alpha-quartz GeO2 (P3121), vacancy of O next to a vacancy of O, charge +2, atom: Ge with 2 O at 1.80 to 1.83 Å, 1.3 Å from the defect / r²SCAN ΔSCF (remark: such values missed their lab check) / final-state contribution to the Ge 2p core-level shift relative to the perfect crystal: 0.12 eV